formula & symmetry & system & functional & remark & result \\
\hline
F at an interstitial site in amorphous In-Ga-Zn oxide (In:Ga:Zn = 2:2:1 at. ratio) & - & at a site where it rests at charge -1 as a fluoride ion, with F bonded to Ga at 1.96 Å, Ga at 2.15 Å, Fermi level at the conduction band minimum, against ½F2 & r2SCAN meta-GGA & a learned potential made the glass; not checked against measurements; one site in one model & formation energy of the defect in the -1 charge state -2.80 eV \\
diamond cubic Si & Fd-3m & B on Si's site next to In on Si's site, charge -1, spin 1/2, about C3v symmetry, nucleus: Si with 4 Si at 2.36 Å, 5.69 Å from the atom with the most spin, mean of 3 alike & HSE06 hybrid DFT & the isotropic part lacks core polarization & ²⁹Si HFC Axx (principal value of smallest magnitude) -4.49 MHz; ²⁹Si A-tensor principal component of second-largest magnitude -4.80 MHz; silicon-29 hyperfine interaction along the principal axis of strongest coupling -10.1 MHz \\
pristine TiN(100) after an uptake of 8.4 Cl atoms nm⁻² & - & recoil ejection of Cl from the surface, kick along the outward normal to the Cl atom, which has 1 Cl-Ti bond to the surface and is outermost, 0.71 nm² cell at 0 K, one trajectory after a recoil of 3.678 eV & r2SCAN molecular dynamics & - & rise in potential energy 13.73 fs into the simulation 0.98 eV; rise in potential energy 26.57 fs into the simulation 1.83 eV; rise in potential energy 46.21 fs into the simulation 2.63 eV; rise in potential energy 71.48 fs into the simulation 2.79 eV \\
gas-phase reaction Sb(NHMe)3 → Sb(NHMe)2 + NHMe & - & - & ωB97M-V//PBE0-D3(BJ) & not checked against measurements & BDE at 298 K 256.0 kJ mol⁻¹; reaction Gibbs energy, ΔrG, at T = 298 K and p = 1 bar 202 kJ mol⁻¹; reaction Gibbs energy, ΔrG, at T = 500 K and p = 1 bar 164 kJ mol⁻¹; reaction Gibbs energy, ΔrG, at T = 700 K and p = 1 bar 127 kJ mol⁻¹ \\
Ru-doped stepped Ir(211) (one dopant atom on the Ir site 4.6 Å below the surface) & - & - & rev-vdW-DF2 & - & height of the ruthenium atom over the uppermost atoms of the pristine surface -4.59 Å; Δr(Ru) relative to the lattice site 0.01 Å; distance from the ruthenium atom to its nearest iridium neighbor 2.70 Å; partial charge on Ru from Bader analysis 0.31 e; maximum host-atom displacement 0.02 Å \\
bulk diffusion of Ag in fcc Cu & - & - & r2SCAN meta-GGA & this method missed its lab check & migration barrier of the Ag_Cu–V_Cu complex 0.80 eV \\
InGaZnO4 (amorphous, quench rate = 3 K/ps) & - & Zn atom (bonded to 3 O and 1 H; to 4 O without the defect; 1.72 Å from the defect) at an O vacancy holding one H (charge +1; as H on metal; the missing O was bonded to 2 Ga and 1 Zn; nearest metals Ga at 1.7 Å, Zn at 1.8 Å, Ga at 2.1 Å, Zn at 3.6 Å and In at 3.6 Å) & r2SCAN meta-GGA & not checked against measurements; a learned potential made the glass; includes a lasting rearrangement of the glass; without the cell's charged background, about 0.2 eV higher per unit of positive charge; with the core hole its sign may differ & Zn 1s binding energy shift in the initial-state approximation, relative to the Zn mean in the pristine film 0.40 eV; ΔEB(Zn 1s, initial state) with respect to the same site in the defect-free cell 0.82 eV \\
MFM capacitor at V = 0 (film: Pca21 Hf0.5Zr0.5O2 (001), both electrodes: TiN (111) with Ti termination) & - & 8 cation planes thick, ordered alloy, rock-salt TiN strained to fit the film, abrupt single-domain model, polarization counted from cubic fluorite, with Ti in place of all the outermost cations at its top interface, polarized away from the top interface & HSE06 band edges on the r2SCAN+rVV10 line-up & this method missed its lab check; the film became distorted at an interface & electron Schottky barrier height with polarization pointing away from the interface 1.70 eV; electron Schottky barrier height with polarization pointing toward the interface 0.91 eV; hole barrier height for polarization directed away from the interface 4.03 eV; Φp (P pointing toward the interface) 4.83 eV \\
wurtzite OZn & P63mc & Sn-on-Zn substitution paired with a Sn-on-Zn substitution, charge +2 & r2SCAN meta-GGA & such values missed their lab check, which had only other elements & initial-state shift in Zn 2p core-electron binding energy (ΔCEBE) from its perfect-crystal value, for a single atom 2.8 Å from the defect center 1.21 eV; initial-state shift in Zn 2p core-electron binding energy (ΔCEBE) from its perfect-crystal value, for a single atom 2.9 Å from the defect center 1.26 eV; initial-state Zn 2p core-level binding-energy shift relative to the perfect crystal, averaged over 2 atoms 3.6 Å from the defect center 0.94 eV; initial-state shift in Zn 2p core-electron binding energy (ΔCEBE) from its perfect-crystal value, for a single atom 3.7 Å from the defect center 0.85 eV \\
free-standing (111) slab of monoclinic (P21/c) Hf0.5Zr0.5O2 with 5 cation layers & - & Hf and Zr in alternate planes, with 4 H2O taken up on each face per 49 Å² cell & r2SCAN+rVV10 & this method missed its lab check & surface formation energy (mean of both faces, relative to the crystal and free H2O at 0 K) -0.2 J/m^2; [E(slab + n H2O) − E(bare slab) − n E(H2O)]/n -1.379 eV \\
amorphous In-Ga-Zn-O (In:Ga:Zn = 1:3:2) & - & Ga atom (bonded to 4 O; 3.05 Å from the defect) at an O vacancy holding two H (charge +2; as one H on metal and a hydroxyl; the missing O was bonded to 1 Ga and 3 Zn; nearest metals Ga at 1.7 Å, Zn at 2.1 Å, Zn at 2.2 Å, Zn at 2.7 Å and Ga at 3.0 Å) & HSE06 on r2SCAN geometries & such values missed their lab check; a learned potential made the glass; includes a lasting rearrangement of the glass & C_Q (e²qQ/h) of ⁷¹Ga 8.8 MHz \\
N–Kr pair (neutral atoms, isolated) & - & lowest electronic state found, relative to the separate atoms & scalar-relativistic PBE0 & not checked against measurements & pair potential V(r) at r = 0.4 Å 1027.2 eV; pair potential V(r) at r = 0.45 Å 742.6 eV; pair potential V(r) at r = 0.5 Å 550.8 eV; pair potential V(r) at r = 0.6 Å 323.8 eV; pair potential V(r) at r = 0.7 Å 199.8 eV; pair potential V(r) at r = 0.8 Å 122.6 eV \\
an isolated pair of neutral Cr and Hf atoms & - & lowest electronic state found, relative to the separate atoms & scalar-relativistic Hartree-Fock & not checked against measurements & pair potential V(r) at r = 0.7 Å 646.9 eV; pair potential V(r) at r = 0.8 Å 367.0 eV; pair potential V(r) at r = 0.9 Å 213.9 eV \\
free-standing (010) slab of monoclinic (P21/c) ZrO2 with 6 cation layers & - & at -1.5% biaxial strain, bare & HSE06 on r2SCAN+rVV10 geometries & not checked against measurements & surface formation energy (mean of both faces, relative to the equally strained crystal) 1.2 J/m^2; energy relative to the unstrained bulk monoclinic (P21/c) phase 355.2 meV per cation; E_rel of the parent bulk at equal strain (ref. unstrained bulk m-phase, P21/c) 17.3 meV per cation; vacuum-level difference ΔE_vac between the two sides (absolute value) 0.00 eV \\
beta-N4Si3 & P63/m & La-on-Si substitution & HSE06 hybrid DFT & this charge state isn't settled & d_min(La–N), q = +1 2.32 Å; La off-site displacement, q = +1 2.22 Å; d_min(La–N), q = 0 2.29 Å; La off-site displacement, q = 0 2.21 Å; d_min(La–N), q = -1 2.28 Å; La off-site displacement, q = -1 2.20 Å \\
HBr/In2O3(111) (bixbyite phase, coverage 3.4 nm⁻², clean starting surface) & - & 1.78 nm² cell & RPBE//r2SCAN+rVV10 & - & E_vac(modified) − E_vac(unmodified), each relative to the potential deep in the slab 0.88 eV \\
Co adatom on freestanding pristine 1H-WSe2 monolayer, biaxially stretched by 6% & - & where it lands, in a periodic sheet of 81 atoms & r2SCAN+rVV10 & the spin state depends on the k-mesh & E_HOMO vs. vacuum level on the side with the atom -4.45 eV; energy of the lowest unoccupied state referenced to the atom-side vacuum level -4.34 eV \\
methylated amorphous SiO2 as a model for SiOCH, with 2.8 Si–CH3 nm⁻² and 1.4 OH nm⁻² & - & reaction O-H* + Mo(cht)(CO)3 → O-Mo(CO)3(cht·H)* (Mo(cht)(CO)3 = tricarbonyl(cycloheptatriene)molybdenum), 1.45 nm² cell, gas at 10 Pa & transition-state theory on HSE06-D3(BJ)//r2SCAN+rVV10 & r2SCAN+rVV10 missed its lab check on sticking probabilities; a lower path may exist; a structure isn't fully relaxed; one patch of a glass that a learned potential made; the slab may have a lower form & Arrhenius activation energy of the reaction from the adsorbed state at 250 °C 0.89 eV; log10 of the rate constant from the adsorbed state in s⁻¹ at 250 °C 3.4; log10(k_−1/s⁻¹) for the reverse step at 250 °C 6.5; log10(forward TOF / s⁻¹) at 250 °C, without the back reaction -3.4 \\
β-ZrF4(100) & - & reaction Zr* + 4 F* + 4 CH4(g) → Zr vacancy + Zr(CH3)4(g) + 4 HF(g) at a top Zr atom (originally bonded to 6 F), 1.54 nm² cell & RPBE//r2SCAN+rVV10 & r2SCAN+rVV10 missed its lab check on which materials etch & energy of the overall reaction per atom removed 10.42 eV \\
the gas-phase oxidative addition Pt(CH3)2(cod) + HCl → PtH(CH3)2(cod)Cl & - & cod: 1,5-cyclooctadiene & transition-state theory with Eckart tunneling on PBE0-D3(BJ)//ωB97X-D3(BJ) & the same calculation in ωB97M-V missed its lab check on rates; may be far slower at low pressure & log₁₀ of the rate coefficient in cm³ molecule⁻¹ s⁻¹ at 100 °C in the high-pressure limit -26.3; log₁₀ of the rate coefficient in cm³ molecule⁻¹ s⁻¹ at 200 °C in the high-pressure limit -23.5; log₁₀ of the rate coefficient in cm³ molecule⁻¹ s⁻¹ at 300 °C in the high-pressure limit -21.6; log₁₀ of the rate coefficient in cm³ molecule⁻¹ s⁻¹ at 400 °C in the high-pressure limit -20.3 \\
gaseous AlH2(AsH3) & - & name: (arsine)dihydridoaluminium & CCSD(T)//ωB97X-D3(BJ) & not checked against measurements & first vertical ionization energy 6.69 eV; IP_ad 5.91 eV; vertical EA 0.54 eV; EA (adiabatic) 0.96 eV; anion vertical detachment energy 1.27 eV \\
reaction CoCp(CO)2* + H* → Co(CO)2* + CpH* on Si-terminated CoSi2(111) & - & - & harmonic transition-state theory on r2SCAN+rVV10//rev-vdW-DF2 & the same calculation in rev-vdW-DF2 missed its lab check on barriers; DFT didn't follow the whole path & base-10 logarithm of the per-site forward rate constant in s⁻¹ at 200 °C and unit coverages -3.0; base-10 logarithm of the per-site forward rate constant in s⁻¹ at 300 °C and unit coverages -0.2; base-10 logarithm of the per-site forward rate constant in s⁻¹ at 400 °C and unit coverages 1.8; log10 of the reverse reaction rate per site in s⁻¹ at unit coverages and 300 °C -8.4 \\
monoclinic (P21/c) HfO2 with Sn on 12.5% of the cation sites & - & stress-free, one quasi-random Hf28Sn4O64 cell & DFT-LDA & not checked against measurements & total energy relative to the ferroelectric orthorhombic phase (Pca21) -38.4 meV per formula unit \\
the second intermediate in the aqueous cleavage of the B-O bond of B(OH)2-OSi(OH)3 (a cluster model of borosilicate glass) by H3PO4 & - & 2 further explicit waters, etchant at 1 mol/L, associative path; at this point: adduct & B3LYP-D4/C-PCM & - & d(B–O) for the bond to the leaving group 1.561 Å \\